Relaxed structures from a DFT study of these cases:
- bis(cyclopentadienyl)ruthenium adsorbed on β-Si3N4(0001) with 6.0 Cl and 6.0 NH per nm²
- the reaction N-H* + RuCp2 → N-Ru(C5H5)* + CpH (RuCp2 = bis(cyclopentadienyl)ruthenium) on β-Si3N4(0001) with 6.0 Cl and 6.0 NH per nm²

They can include metastable forms and reference structures, such as a clean host or a free molecule. Learned potentials proposed many of the starting structures, and made any amorphous part.

A slab (C10Cl9H37N60RuSi45), relaxed in r2SCAN+rVV10 with the first 60 atoms held:
162
Lattice="13.1581 0 0 -6.5791 11.3953 0 0 0 30" pbc="T T F"
H 10.907 0.976 6
H 6.859 1.361 6
H 1.971 1.461 6
H 4.328 4.775 6
H 0.28 5.159 6
H 8.55 5.26 6
H -2.251 8.573 6
H 6.859 8.958 6
H 1.971 9.058 6
H 4.546 1.866 6.36
H -0.657 2.727 6.36
H 9.268 3.005 6.359
H -2.033 5.664 6.36
H 5.922 6.525 6.36
H 2.69 6.803 6.359
H 4.546 9.463 6.36
H -0.657 10.323 6.36
H -3.89 10.602 6.359
N 8.772 0 7.197
Si 10.487 0.212 7.197
Si 7.731 1.378 7.197
Si 1.52 2.207 7.197
N -0.203 2.392 7.197
N 4.609 2.426 7.197
N 8.752 2.779 7.197
N 2.193 3.798 7.197
Si 3.908 4.011 7.197
Si 1.152 5.177 7.197
Si 8.099 6.006 7.197
N -1.97 6.225 7.197
N 6.376 6.19 7.197
N 2.173 6.577 7.197
N -4.386 7.597 7.197
Si -2.672 7.809 7.197
Si 7.731 8.975 7.197
Si 1.52 9.804 7.197
N -0.203 9.989 7.197
N 4.609 10.023 7.197
N -4.406 10.375 7.197
N 4.386 0 8.649
N 10.985 1.02 8.649
N 1.97 1.372 8.649
N 6.782 1.406 8.649
Si 5.059 1.591 8.649
Si -1.152 2.42 8.649
Si 9.251 3.586 8.649
N -2.193 3.798 8.649
N 4.406 4.818 8.649
N 0.203 5.205 8.649
N 8.549 5.171 8.649
Si -1.52 5.39 8.649
Si 5.427 6.218 8.649
Si 2.672 7.384 8.649
N 4.386 7.597 8.649
N -2.173 8.617 8.649
N 1.97 8.969 8.649
N 6.782 9.003 8.649
Si 5.059 9.188 8.649
Si -1.152 10.017 8.649
Si -3.908 11.183 8.649
N 8.771 0 10.105
Si 10.488 0.205 10.098
Si 7.735 1.384 10.098
Si 1.513 2.209 10.098
N -0.214 2.388 10.097
N 4.618 2.418 10.099
N 8.754 2.789 10.096
N 2.193 3.798 10.104
Si 3.909 4.003 10.097
Si 1.157 5.183 10.098
Si 8.092 6.008 10.098
N -1.963 6.217 10.096
N 6.365 6.187 10.097
N 2.177 6.588 10.098
N -4.386 7.597 10.104
Si -2.67 7.803 10.099
Si 7.736 8.981 10.099
Si 1.512 9.807 10.099
N -0.215 9.987 10.099
N 4.617 10.015 10.098
N -4.403 10.387 10.099
N 4.388 4.825 11.548
N 0.207 5.189 11.549
N 8.56 5.181 11.549
N 10.969 1.024 11.55
N 1.982 1.384 11.552
N 6.786 1.391 11.552
Si 5.07 1.588 11.56
Si -1.161 2.412 11.555
Si 9.25 3.597 11.554
N -2.192 3.796 11.64
Si -1.51 5.383 11.553
Si 5.419 6.212 11.556
Si 2.669 7.397 11.558
N 4.386 7.598 11.648
N -2.189 8.62 11.552
N 1.982 8.982 11.552
N 6.787 8.988 11.552
Si 5.07 9.185 11.558
Si -1.161 10.009 11.56
Si -3.91 11.194 11.56
N 4.385 0.001 11.651
N -0.144 2.395 12.92
N 4.579 2.483 12.925
N 8.729 2.725 12.918
N 6.437 6.191 12.921
N -2.006 6.268 12.917
N 2.14 6.527 12.922
N -0.143 9.991 12.926
N 4.579 10.077 12.924
N -4.436 10.323 12.927
Si 10.465 0.22 12.993
Si 7.739 1.359 12.992
Si 1.534 2.226 12.992
Si 3.884 4.021 12.989
Si 1.155 5.157 12.992
Si 8.115 6.02 12.992
Si -2.692 7.809 12.993
Si 7.737 8.952 12.995
Si 1.536 9.821 12.994
N 8.773 0 13.06
N 2.191 3.801 13.057
N 8.772 7.595 13.058
H 4.587 1.963 13.793
H -0.602 2.661 13.783
H 9.182 2.993 13.783
H -1.996 5.744 13.783
H 5.982 6.462 13.783
H 2.598 6.789 13.786
H 4.581 9.549 13.787
H -0.603 10.23 13.795
H -3.976 10.582 13.791
Cl 10.967 1.099 14.798
Cl 2.036 1.365 14.802
Cl 6.741 1.378 14.8
Cl 4.379 4.913 14.788
Cl 8.617 5.144 14.798
Cl 0.145 5.151 14.798
Cl -2.183 8.662 14.798
Cl 2.042 8.949 14.801
Cl 6.726 8.946 14.8
H 4.395 0.068 15.813
H 5.916 3.415 16.842
C -2.135 11.21 16.859
H 0.055 10.876 17.199
H 3.265 3.574 17.311
H -4.284 11.289 17.493
C -0.949 10.901 17.594
C -3.249 11.122 17.75
C 5.427 3.234 17.787
C 4.024 3.324 18.038
Ru 4.69 1.285 18.437
C -1.331 10.631 18.943
C 6.072 2.873 19.009
C -2.749 10.767 19.039
H 7.132 2.728 19.148
C 3.803 3.019 19.416
H -0.663 10.367 19.749
H 2.848 3.003 19.916
H -3.341 10.624 19.931
C 5.069 2.742 20.016
H 5.238 2.475 21.047

A slab (C10Cl9H37N60RuSi45), relaxed in r2SCAN+rVV10 with the first 60 atoms held:
162
Lattice="13.1581 0 0 -6.5791 11.3953 0 0 0 30" pbc="T T F"
H 10.907 0.976 6
H 6.859 1.361 6
H 1.971 1.461 6
H 4.328 4.775 6
H 0.28 5.159 6
H 8.55 5.26 6
H -2.251 8.573 6
H 6.859 8.958 6
H 1.971 9.058 6
H 4.546 1.866 6.36
H -0.657 2.727 6.36
H 9.268 3.005 6.359
H -2.033 5.664 6.36
H 5.922 6.525 6.36
H 2.69 6.803 6.359
H 4.546 9.463 6.36
H -0.657 10.323 6.36
H -3.89 10.602 6.359
N 8.772 0 7.197
Si 10.487 0.212 7.197
Si 7.731 1.378 7.197
Si 1.52 2.207 7.197
N -0.203 2.392 7.197
N 4.609 2.426 7.197
N 8.752 2.779 7.197
N 2.193 3.798 7.197
Si 3.908 4.011 7.197
Si 1.152 5.177 7.197
Si 8.099 6.006 7.197
N -1.97 6.225 7.197
N 6.376 6.19 7.197
N 2.173 6.577 7.197
N -4.386 7.597 7.197
Si -2.672 7.809 7.197
Si 7.731 8.975 7.197
Si 1.52 9.804 7.197
N -0.203 9.989 7.197
N 4.609 10.023 7.197
N -4.406 10.375 7.197
N 4.386 0 8.649
N 10.985 1.02 8.649
N 1.97 1.372 8.649
N 6.782 1.406 8.649
Si 5.059 1.591 8.649
Si -1.152 2.42 8.649
Si 9.251 3.586 8.649
N -2.193 3.798 8.649
N 4.406 4.818 8.649
N 0.203 5.205 8.649
N 8.549 5.171 8.649
Si -1.52 5.39 8.649
Si 5.427 6.218 8.649
Si 2.672 7.384 8.649
N 4.386 7.597 8.649
N -2.173 8.617 8.649
N 1.97 8.969 8.649
N 6.782 9.003 8.649
Si 5.059 9.188 8.649
Si -1.152 10.017 8.649
Si -3.908 11.183 8.649
N 8.772 0 10.104
Si 10.488 0.205 10.098
Si 7.735 1.384 10.098
Si 1.513 2.209 10.099
N -0.214 2.389 10.096
N 4.618 2.418 10.099
N 8.753 2.79 10.096
N 2.193 3.798 10.104
Si 3.91 4.003 10.099
Si 1.157 5.182 10.098
Si 8.091 6.009 10.098
N -1.962 6.218 10.096
N 6.364 6.187 10.098
N 2.177 6.588 10.097
N -4.386 7.598 10.105
Si -2.669 7.803 10.099
Si 7.736 8.981 10.099
Si 1.512 9.806 10.097
N -0.215 9.986 10.099
N 4.618 10.015 10.098
N -4.403 10.387 10.1
N 10.968 1.025 11.549
N 0.206 5.19 11.549
N 1.984 8.981 11.548
N 1.98 1.384 11.553
N 6.787 1.39 11.552
Si 5.07 1.587 11.56
Si -1.164 2.415 11.552
Si 9.247 3.599 11.554
N 10.962 3.799 11.638
N 4.39 4.822 11.553
N 8.559 5.183 11.55
Si -1.51 5.384 11.553
Si 5.419 6.21 11.559
Si 2.671 7.395 11.557
N 4.387 7.597 11.648
N -2.189 8.621 11.553
N 6.788 8.986 11.552
Si 5.071 9.184 11.558
Si -1.16 10.009 11.56
Si -3.91 11.195 11.56
N 4.386 0 11.65
N -0.15 2.404 12.916
N 4.578 2.478 12.927
N 8.726 2.726 12.919
N 6.437 6.191 12.924
N -2.006 6.27 12.918
N 2.143 6.524 12.921
N -0.14 9.988 12.925
N 4.582 10.078 12.922
N -4.434 10.322 12.926
Si 10.467 0.22 12.992
Si 7.74 1.358 12.991
Si 1.527 2.226 12.993
Si 3.884 4.016 12.994
Si 1.155 5.156 12.992
Si 8.116 6.021 12.993
Si -2.692 7.811 12.993
Si 7.738 8.954 12.995
Si 1.54 9.82 12.99
N 8.775 0 13.057
N 2.191 3.8 13.057
N -4.385 7.597 13.062
H 4.57 1.949 13.791
H -0.608 2.657 13.782
H 9.182 2.992 13.783
H -1.999 5.745 13.782
H 5.98 6.454 13.787
H 2.605 6.783 13.784
H 4.584 9.551 13.787
H -0.594 10.243 13.793
H -4 10.605 13.797
Cl 10.967 1.097 14.798
Cl 2.004 1.36 14.798
Cl 6.746 1.355 14.802
Cl 4.385 4.893 14.8
Cl 8.625 5.146 14.798
Cl 0.146 5.158 14.798
Cl -2.171 8.661 14.802
Cl 2.06 8.945 14.79
Cl 6.73 8.952 14.802
H -2.158 11.343 15.771
C 4.182 0.088 16.813
H 0.084 8.492 17.016
H 1.459 10.81 17.158
H 5.201 2.023 17.307
H -3.656 9.69 17.287
C 4.599 1.186 17.626
C -3.189 10.606 17.616
C 0.196 9.111 17.893
C 0.926 10.338 17.969
Ru -1.171 10.724 18.431
C 4.072 0.981 18.937
C -3.252 11.158 18.931
C -0.356 8.846 19.183
C 0.823 10.828 19.306
H -0.96 7.993 19.45
H 7.845 0.342 19.683
H 4.213 1.634 19.785
H -3.773 10.73 19.773
C 0.032 9.906 20.057
H -0.228 9.997 21.1

A slab (C10Cl9H37N60RuSi45), relaxed in r2SCAN+rVV10 with the first 60 atoms held:
162
Lattice="13.1581 0 0 -6.5791 11.3953 0 0 0 30" pbc="T T F"
H 10.907 0.976 6
H 6.859 1.361 6
H 1.971 1.461 6
H 4.328 4.775 6
H 0.28 5.159 6
H 8.55 5.26 6
H -2.251 8.573 6
H 6.859 8.958 6
H 1.971 9.058 6
H 4.546 1.866 6.36
H -0.657 2.727 6.36
H 9.268 3.005 6.359
H -2.033 5.664 6.36
H 5.922 6.525 6.36
H 2.69 6.803 6.359
H 4.546 9.463 6.36
H -0.657 10.323 6.36
H -3.89 10.602 6.359
N 8.772 0 7.197
Si 10.487 0.212 7.197
Si 7.731 1.378 7.197
Si 1.52 2.207 7.197
N -0.203 2.392 7.197
N 4.609 2.426 7.197
N 8.752 2.779 7.197
N 2.193 3.798 7.197
Si 3.908 4.011 7.197
Si 1.152 5.177 7.197
Si 8.099 6.006 7.197
N -1.97 6.225 7.197
N 6.376 6.19 7.197
N 2.173 6.577 7.197
N -4.386 7.597 7.197
Si -2.672 7.809 7.197
Si 7.731 8.975 7.197
Si 1.52 9.804 7.197
N -0.203 9.989 7.197
N 4.609 10.023 7.197
N -4.406 10.375 7.197
N 4.386 0 8.649
N 10.985 1.02 8.649
N 1.97 1.372 8.649
N 6.782 1.406 8.649
Si 5.059 1.591 8.649
Si -1.152 2.42 8.649
Si 9.251 3.586 8.649
N -2.193 3.798 8.649
N 4.406 4.818 8.649
N 0.203 5.205 8.649
N 8.549 5.171 8.649
Si -1.52 5.39 8.649
Si 5.427 6.218 8.649
Si 2.672 7.384 8.649
N 4.386 7.597 8.649
N -2.173 8.617 8.649
N 1.97 8.969 8.649
N 6.782 9.003 8.649
Si 5.059 9.188 8.649
Si -1.152 10.017 8.649
Si -3.908 11.183 8.649
N 8.772 0 10.104
Si 10.488 0.205 10.098
Si 7.736 1.384 10.097
Si 1.513 2.209 10.098
N -0.214 2.388 10.097
N 4.617 2.418 10.099
N 8.755 2.789 10.096
N 2.193 3.798 10.105
Si 3.909 4.004 10.098
Si 1.157 5.182 10.098
Si 8.092 6.008 10.099
N -1.962 6.217 10.097
N 6.364 6.187 10.098
N 2.176 6.588 10.098
N -4.386 7.597 10.104
Si -2.67 7.803 10.099
Si 7.736 8.981 10.099
Si 1.512 9.806 10.098
N -0.215 9.986 10.099
N 4.617 10.015 10.098
N -4.404 10.387 10.099
N 10.969 1.025 11.55
N 6.786 1.389 11.548
N 4.388 4.825 11.55
N 1.982 1.384 11.552
Si 5.07 1.588 11.559
Si -1.161 2.413 11.555
Si 9.25 3.597 11.555
N -2.193 3.799 11.643
N 0.207 5.189 11.55
N 8.561 5.181 11.55
Si -1.51 5.385 11.556
Si 5.419 6.211 11.557
Si 2.67 7.395 11.557
N 4.386 7.597 11.648
N -2.19 8.621 11.552
N 1.983 8.98 11.551
N 6.786 8.986 11.551
Si 5.07 9.184 11.558
Si -1.161 10.009 11.559
Si -3.91 11.193 11.56
N 4.386 0 11.651
N -0.145 2.395 12.921
N 4.58 2.482 12.925
N 8.727 2.724 12.917
N 6.436 6.189 12.922
N -2.004 6.274 12.921
N 2.141 6.525 12.923
N -0.142 9.989 12.924
N 4.581 10.077 12.923
N -4.437 10.321 12.925
Si 10.466 0.22 12.992
Si 7.738 1.357 12.989
Si 1.533 2.224 12.992
Si 3.884 4.019 12.991
Si 1.155 5.156 12.993
Si 8.115 6.019 12.994
Si -2.693 7.814 12.995
Si 7.735 8.951 12.994
Si 1.537 9.82 12.992
N 8.774 -0.001 13.055
N 2.191 3.799 13.059
N 8.771 7.594 13.06
H 4.592 1.96 13.792
H -0.602 2.661 13.784
H 9.177 2.992 13.783
H -2 5.748 13.785
H 5.982 6.461 13.784
H 2.6 6.787 13.786
H 4.587 9.552 13.788
H -0.601 10.241 13.79
H -3.975 10.578 13.788
Cl 10.964 1.099 14.798
Cl 2.031 1.353 14.801
Cl 6.74 1.357 14.792
Cl 4.377 4.907 14.795
Cl 8.616 5.142 14.8
Cl 0.144 5.15 14.797
Cl -2.192 8.687 14.796
Cl 2.045 8.949 14.8
Cl 6.724 8.944 14.798
H 4.354 0.246 16.001
H 5.956 3.47 16.72
H 0.003 10.365 16.842
C -2.016 11.327 17.011
H 8.159 2.156 17.546
C -0.838 10.65 17.456
C 6.149 3.127 17.724
C 3.7 0.111 18.135
H 2.731 0.586 18.121
C 7.318 2.433 18.163
Ru 5.577 1.164 18.49
H 4.324 3.783 18.844
C 5.286 3.295 18.85
C -0.975 10.412 18.857
C -2.233 10.942 19.277
H -0.254 9.916 19.488
C 7.179 2.174 19.561
C 5.923 2.707 19.986
H 7.898 1.669 20.187
H -2.629 10.916 20.28
H 5.527 2.673 20.989

A slab (C10Cl9H37N60RuSi45), relaxed in r2SCAN+rVV10 with the first 60 atoms held:
162
Lattice="13.1581 0 0 -6.5791 11.3953 0 0 0 30" pbc="T T F"
H 10.907 0.976 6
H 6.859 1.361 6
H 1.971 1.461 6
H 4.328 4.775 6
H 0.28 5.159 6
H 8.55 5.26 6
H -2.251 8.573 6
H 6.859 8.958 6
H 1.971 9.058 6
H 4.546 1.866 6.36
H -0.657 2.727 6.36
H 9.268 3.005 6.359
H -2.033 5.664 6.36
H 5.922 6.525 6.36
H 2.69 6.803 6.359
H 4.546 9.463 6.36
H -0.657 10.323 6.36
H -3.89 10.602 6.359
N 8.772 0 7.197
Si 10.487 0.212 7.197
Si 7.731 1.378 7.197
Si 1.52 2.207 7.197
N -0.203 2.392 7.197
N 4.609 2.426 7.197
N 8.752 2.779 7.197
N 2.193 3.798 7.197
Si 3.908 4.011 7.197
Si 1.152 5.177 7.197
Si 8.099 6.006 7.197
N -1.97 6.225 7.197
N 6.376 6.19 7.197
N 2.173 6.577 7.197
N -4.386 7.597 7.197
Si -2.672 7.809 7.197
Si 7.731 8.975 7.197
Si 1.52 9.804 7.197
N -0.203 9.989 7.197
N 4.609 10.023 7.197
N -4.406 10.375 7.197
N 4.386 0 8.649
N 10.985 1.02 8.649
N 1.97 1.372 8.649
N 6.782 1.406 8.649
Si 5.059 1.591 8.649
Si -1.152 2.42 8.649
Si 9.251 3.586 8.649
N -2.193 3.798 8.649
N 4.406 4.818 8.649
N 0.203 5.205 8.649
N 8.549 5.171 8.649
Si -1.52 5.39 8.649
Si 5.427 6.218 8.649
Si 2.672 7.384 8.649
N 4.386 7.597 8.649
N -2.173 8.617 8.649
N 1.97 8.969 8.649
N 6.782 9.003 8.649
Si 5.059 9.188 8.649
Si -1.152 10.017 8.649
Si -3.908 11.183 8.649
N 8.772 0 10.105
Si 10.488 0.206 10.098
Si 7.735 1.384 10.098
Si 1.513 2.209 10.099
N -0.214 2.388 10.097
N 4.618 2.418 10.099
N 8.754 2.789 10.097
N 2.193 3.798 10.105
Si 3.909 4.003 10.099
Si 1.157 5.182 10.098
Si 8.091 6.008 10.098
N -1.962 6.217 10.096
N 6.364 6.187 10.098
N 2.176 6.588 10.098
N -4.386 7.597 10.104
Si -2.67 7.803 10.097
Si 7.736 8.981 10.098
Si 1.512 9.806 10.098
N -0.215 9.986 10.099
N 4.617 10.015 10.098
N -4.403 10.387 10.099
N 8.561 5.181 11.549
N -2.19 8.622 11.549
N 1.984 8.981 11.55
N 10.969 1.025 11.55
N 1.982 1.384 11.552
N 6.786 1.39 11.552
Si 5.069 1.588 11.56
Si -1.16 2.413 11.556
Si 9.25 3.597 11.555
N -2.193 3.798 11.642
N 4.389 4.823 11.552
N 0.207 5.189 11.55
Si -1.51 5.384 11.555
Si 5.418 6.211 11.558
Si 2.67 7.395 11.557
N 4.386 7.597 11.648
N 6.786 8.986 11.551
Si 5.069 9.184 11.557
Si -1.16 10.009 11.56
Si -3.91 11.194 11.559
N 4.386 0 11.651
N -0.144 2.397 12.92
N 4.578 2.48 12.925
N 8.726 2.726 12.92
N 6.436 6.188 12.923
N -2.005 6.274 12.918
N 2.141 6.525 12.922
N -0.141 9.985 12.926
N 4.58 10.077 12.923
N -4.437 10.322 12.924
Si 10.466 0.221 12.993
Si 7.739 1.359 12.992
Si 1.534 2.223 12.995
Si 3.884 4.019 12.994
Si 1.155 5.156 12.994
Si 8.115 6.02 12.991
Si -2.695 7.813 12.989
Si 7.736 8.952 12.992
Si 1.539 9.821 12.991
N 8.773 0.001 13.059
N 2.191 3.8 13.06
N 8.769 7.595 13.055
H 4.569 1.952 13.789
H -0.602 2.657 13.785
H 9.183 2.99 13.783
H -1.998 5.749 13.783
H 5.978 6.445 13.788
H 2.604 6.783 13.784
H 4.579 9.549 13.786
H -0.599 10.235 13.793
H -3.989 10.594 13.79
Cl 10.967 1.098 14.797
Cl 2.038 1.353 14.796
Cl 6.738 1.365 14.801
Cl 4.384 4.898 14.798
Cl 8.627 5.149 14.798
Cl 0.145 5.161 14.8
Cl -2.196 8.675 14.795
Cl 2.062 8.95 14.795
Cl 6.728 8.949 14.8
H -1.964 11.296 15.963
H 0.02 8.297 16.696
H -4.154 10.023 16.899
C -2.312 11.3 16.983
C -3.472 10.628 17.478
H -2.178 7.082 17.671
C -0.327 8.342 17.716
H 5.776 1.198 18.017
C 4.883 0.594 18.072
C -1.49 7.695 18.234
Ru -1.706 9.849 18.487
H 1.202 9.637 18.714
C 0.3 9.049 18.786
C -3.573 10.904 18.876
C 4.103 0.348 19.243
H -4.344 10.543 19.539
C -1.581 8 19.627
C -0.474 8.837 19.968
H 4.304 0.732 20.231
H -2.348 7.656 20.303
H -0.261 9.238 20.947

A slab (C10Cl9H37N60RuSi45), relaxed in r2SCAN+rVV10 with the first 60 atoms held:
162
Lattice="13.1581 0 0 -6.5791 11.3953 0 0 0 30" pbc="T T F"
H 10.907 0.976 6
H 6.859 1.361 6
H 1.971 1.461 6
H 4.328 4.775 6
H 0.28 5.159 6
H 8.55 5.26 6
H -2.251 8.573 6
H 6.859 8.958 6
H 1.971 9.058 6
H 4.546 1.866 6.36
H -0.657 2.727 6.36
H 9.268 3.005 6.359
H -2.033 5.664 6.36
H 5.922 6.525 6.36
H 2.69 6.803 6.359
H 4.546 9.463 6.36
H -0.657 10.323 6.36
H -3.89 10.602 6.359
N 8.772 0 7.197
Si 10.487 0.212 7.197
Si 7.731 1.378 7.197
Si 1.52 2.207 7.197
N -0.203 2.392 7.197
N 4.609 2.426 7.197
N 8.752 2.779 7.197
N 2.193 3.798 7.197
Si 3.908 4.011 7.197
Si 1.152 5.177 7.197
Si 8.099 6.006 7.197
N -1.97 6.225 7.197
N 6.376 6.19 7.197
N 2.173 6.577 7.197
N -4.386 7.597 7.197
Si -2.672 7.809 7.197
Si 7.731 8.975 7.197
Si 1.52 9.804 7.197
N -0.203 9.989 7.197
N 4.609 10.023 7.197
N -4.406 10.375 7.197
N 4.386 0 8.649
N 10.985 1.02 8.649
N 1.97 1.372 8.649
N 6.782 1.406 8.649
Si 5.059 1.591 8.649
Si -1.152 2.42 8.649
Si 9.251 3.586 8.649
N -2.193 3.798 8.649
N 4.406 4.818 8.649
N 0.203 5.205 8.649
N 8.549 5.171 8.649
Si -1.52 5.39 8.649
Si 5.427 6.218 8.649
Si 2.672 7.384 8.649
N 4.386 7.597 8.649
N -2.173 8.617 8.649
N 1.97 8.969 8.649
N 6.782 9.003 8.649
Si 5.059 9.188 8.649
Si -1.152 10.017 8.649
Si -3.908 11.183 8.649
N 8.772 0 10.105
Si 10.489 0.206 10.099
Si 7.736 1.384 10.099
Si 1.512 2.209 10.098
N -0.215 2.389 10.099
N 4.618 2.418 10.098
N 8.755 2.791 10.099
N 2.193 3.798 10.104
Si 3.909 4.003 10.098
Si 1.157 5.182 10.098
Si 8.092 6.007 10.098
N -1.962 6.217 10.1
N 6.365 6.186 10.097
N 2.176 6.587 10.096
N -4.386 7.597 10.104
Si -2.67 7.802 10.098
Si 7.736 8.981 10.098
Si 1.512 9.806 10.098
N -0.215 9.986 10.098
N 4.617 10.016 10.097
N -4.403 10.387 10.098
N 4.391 4.823 11.55
N -2.191 8.623 11.55
N 6.785 8.987 11.55
N 4.386 0 11.648
N 10.968 1.024 11.552
N 1.983 1.384 11.551
N 6.787 1.389 11.552
Si 5.07 1.587 11.558
Si -1.161 2.413 11.56
Si 9.248 3.597 11.56
N 0.208 5.188 11.55
N 8.561 5.183 11.552
Si -1.508 5.387 11.561
Si 5.418 6.211 11.554
Si 2.671 7.396 11.554
N 4.386 7.597 11.641
N 1.981 8.98 11.55
Si 5.069 9.183 11.555
Si -1.16 10.01 11.557
Si -3.91 11.194 11.557
N -2.193 3.8 11.651
N -0.141 2.393 12.924
N 4.581 2.48 12.923
N 8.721 2.725 12.925
N 6.434 6.194 12.92
N -1.997 6.282 12.927
N 2.149 6.522 12.918
N -0.143 9.987 12.922
N 4.575 10.071 12.919
N -4.44 10.324 12.922
Si 10.466 0.216 12.995
Si 7.736 1.355 12.995
Si 1.537 2.223 12.992
Si 3.888 4.018 12.992
Si 1.161 5.155 12.99
Si 8.111 6.023 12.991
Si -2.696 7.819 12.991
Si 7.733 8.955 12.992
Si 1.536 9.818 12.993
N 2.196 3.797 13.056
N 8.77 7.598 13.057
N 2.192 11.393 13.059
H 4.586 1.954 13.788
H -0.601 2.64 13.792
H 9.182 2.983 13.79
H -1.986 5.762 13.795
H 5.976 6.457 13.783
H 2.602 6.789 13.783
H 4.58 9.545 13.784
H -0.598 10.26 13.784
H -3.982 10.587 13.786
Cl 10.97 1.082 14.797
Cl 6.725 1.348 14.799
Cl 2.043 1.352 14.801
Cl 4.387 4.896 14.798
Cl 0.168 5.159 14.797
Cl 8.607 5.157 14.8
Cl -2.207 8.711 14.793
Cl 2.037 8.941 14.799
Cl 6.724 8.949 14.797
H -2.202 3.982 15.87
H -0.592 7.237 16.624
C -2.11 3.724 16.913
H -0.013 2.946 17.059
C -0.951 3.174 17.542
H 9.03 4.243 17.736
C -0.706 7.008 17.671
C 10.026 3.862 17.9
H -2.807 7.65 18.104
H 1.292 6.16 18.217
Ru -1.422 5.097 18.453
C 0.294 6.44 18.517
C -1.877 7.231 18.457
C -1.257 2.976 18.923
C 10.555 3.401 19.144
H -0.59 2.572 19.668
C -0.257 6.315 19.829
C -1.599 6.804 19.792
H 10.028 3.375 20.085
H -2.282 6.845 20.627
H 0.252 5.924 20.696

A slab (C10Cl9H37N60RuSi45), relaxed in r2SCAN+rVV10 with the first 60 atoms held:
162
Lattice="13.1581 0 0 -6.5791 11.3953 0 0 0 30" pbc="T T F"
H 10.907 0.976 6
H 6.859 1.361 6
H 1.971 1.461 6
H 4.328 4.775 6
H 0.28 5.159 6
H 8.55 5.26 6
H -2.251 8.573 6
H 6.859 8.958 6
H 1.971 9.058 6
H 4.546 1.866 6.36
H -0.657 2.727 6.36
H 9.268 3.005 6.359
H -2.033 5.664 6.36
H 5.922 6.525 6.36
H 2.69 6.803 6.359
H 4.546 9.463 6.36
H -0.657 10.323 6.36
H -3.89 10.602 6.359
N 8.772 0 7.197
Si 10.487 0.212 7.197
Si 7.731 1.378 7.197
Si 1.52 2.207 7.197
N -0.203 2.392 7.197
N 4.609 2.426 7.197
N 8.752 2.779 7.197
N 2.193 3.798 7.197
Si 3.908 4.011 7.197
Si 1.152 5.177 7.197
Si 8.099 6.006 7.197
N -1.97 6.225 7.197
N 6.376 6.19 7.197
N 2.173 6.577 7.197
N -4.386 7.597 7.197
Si -2.672 7.809 7.197
Si 7.731 8.975 7.197
Si 1.52 9.804 7.197
N -0.203 9.989 7.197
N 4.609 10.023 7.197
N -4.406 10.375 7.197
N 4.386 0 8.649
N 10.985 1.02 8.649
N 1.97 1.372 8.649
N 6.782 1.406 8.649
Si 5.059 1.591 8.649
Si -1.152 2.42 8.649
Si 9.251 3.586 8.649
N -2.193 3.798 8.649
N 4.406 4.818 8.649
N 0.203 5.205 8.649
N 8.549 5.171 8.649
Si -1.52 5.39 8.649
Si 5.427 6.218 8.649
Si 2.672 7.384 8.649
N 4.386 7.597 8.649
N -2.173 8.617 8.649
N 1.97 8.969 8.649
N 6.782 9.003 8.649
Si 5.059 9.188 8.649
Si -1.152 10.017 8.649
Si -3.908 11.183 8.649
N 8.772 0 10.104
Si 10.488 0.205 10.098
Si 7.735 1.384 10.098
Si 1.513 2.209 10.099
N -0.214 2.389 10.096
N 4.618 2.418 10.099
N 8.753 2.79 10.097
N 2.193 3.798 10.104
Si 3.91 4.003 10.099
Si 1.157 5.182 10.098
Si 8.091 6.008 10.098
N -1.962 6.218 10.096
N 6.364 6.187 10.098
N 2.176 6.588 10.097
N -4.386 7.597 10.105
Si -2.67 7.803 10.098
Si 7.736 8.981 10.099
Si 1.512 9.806 10.097
N -0.215 9.986 10.099
N 4.618 10.015 10.098
N -4.403 10.387 10.099
N 10.969 1.026 11.549
N 0.206 5.19 11.55
N 8.559 5.182 11.55
N 1.985 8.981 11.549
N 1.981 1.384 11.552
N 6.786 1.39 11.552
Si 5.07 1.587 11.56
Si -1.163 2.415 11.553
Si 9.248 3.598 11.554
N 10.963 3.799 11.639
N 4.389 4.823 11.552
Si -1.51 5.384 11.554
Si 5.419 6.211 11.558
Si 2.67 7.395 11.557
N 4.386 7.597 11.648
N -2.189 8.621 11.552
N 6.787 8.986 11.552
Si 5.071 9.184 11.557
Si -1.16 10.008 11.561
Si -3.91 11.195 11.56
N 4.387 0 11.651
N -0.148 2.402 12.917
N 4.578 2.479 12.926
N 8.725 2.727 12.92
N 6.436 6.19 12.924
N -2.006 6.271 12.917
N 2.142 6.526 12.922
N -0.139 9.985 12.926
N 4.583 10.078 12.922
N -4.435 10.322 12.926
Si 10.468 0.221 12.991
Si 7.74 1.358 12.991
Si 1.53 2.225 12.994
Si 3.884 4.018 12.995
Si 1.155 5.157 12.992
Si 8.115 6.02 12.992
Si -2.694 7.811 12.991
Si 7.737 8.953 12.994
Si 1.541 9.821 12.99
N 8.775 0.001 13.056
N 2.191 3.8 13.058
N 8.771 7.596 13.058
H 4.571 1.951 13.791
H -0.606 2.656 13.783
H 9.182 2.992 13.783
H -2 5.745 13.782
H 5.978 6.45 13.788
H 2.604 6.784 13.784
H 4.582 9.551 13.786
H -0.594 10.239 13.794
H -3.998 10.601 13.795
Cl 10.967 1.098 14.797
Cl 2.016 1.358 14.797
Cl 6.742 1.355 14.801
Cl 4.384 4.895 14.8
Cl 8.625 5.147 14.798
Cl 0.146 5.162 14.799
Cl -2.184 8.664 14.8
Cl 2.069 8.95 14.791
Cl 6.729 8.951 14.802
H -2.121 11.32 15.81
H 0.013 8.401 16.731
C 4.209 0.018 16.854
H -3.899 9.802 17.157
H 5.485 1.736 17.522
C -3.312 10.609 17.568
C -0.001 8.783 17.739
H 1.486 10.457 17.668
C 4.755 0.978 17.76
C 0.782 9.87 18.238
Ru -1.332 10.363 18.443
H -1.492 7.458 18.754
C -0.797 8.282 18.813
C -3.341 11.069 18.92
C 4.157 0.761 19.038
C 0.469 10.037 19.622
H -3.952 10.667 19.713
H 4.36 1.324 19.936
C -0.506 9.055 19.977
H 0.897 10.774 20.284
H -0.943 8.92 20.954
